r2SCAN gives Sn3Zr5 (space group P6_3/mcm) a rigidity modulus of 59 GPa and a Young's modulus of elasticity of 151 GPa.
r2SCAN+rVV10 gives GaCs2F5 (space group Pnma) a rigidity modulus of 21 GPa and a Young's modulus of elasticity of 53 GPa.
r2SCAN gives weberite-type TaSm3O7 (space group C222_1) a rigidity modulus of 82 GPa and a Young's modulus of elasticity of 207 GPa.
r2SCAN gives Al2AuZr (space group P4/mmm) a rigidity modulus of 69 GPa and a Young's modulus of elasticity of 174 GPa.
r2SCAN gives gamma-molybdenum monocarbide (space group P-6m2) a rigidity modulus of 254 GPa and a Young's modulus of elasticity of 618 GPa.
r2SCAN predicts that Er5P4Se (space group Immm) has a rigidity modulus of 68 GPa and a Young's modulus of elasticity of 165 GPa.
r2SCAN predicts that InBa2SbO6 (space group Fm-3m) has a rigidity modulus of 90 GPa and a Young's modulus of elasticity of 225 GPa.
r2SCAN+U gives V3KO7 (space group C2/m) a rigidity modulus of 41 GPa and a Young's modulus of elasticity of 103 GPa.